Calculated properties

B atom on the Si site of a Si dangling bond backed by three N, near the interface of Si3N4 on the polar faces of Al0.25Ga0.75N, 5.1 Å into the amorphous Si3N4 from interface 2, the N face, (000-1), of Al0.25Ga0.75N against Si3N4 by DFT (r2SCAN) (remark: one site in one model; shallow levels aren't counted) -> stable charge state for E_F from E_V to E_C in Al0.25Ga0.75N 0.00 e